Q: What does rev-vdW-DF2 give for CH3CHCH2(a) → CH3CHCH(a) + H(a) on Ti5Si3(0001)-Si/Ti (remark: not checked against measurements; the program warned about an electronic state)?
A: The reaction energy with each species adsorbed separately is -1.17 eV.

Q: What does r2SCAN+rVV10//rev-vdW-DF2 give for the formation of OH* and H* from H2O* on the Rh(211) slab with EtCp preadsorbed at a surface density of 1.7 nm⁻² (supercell area of 1.78 nm²) (remark: not checked against measurements; the slab's lower magnetic state isn't used)?
A: The reaction energy with each species adsorbed separately is -0.58 eV.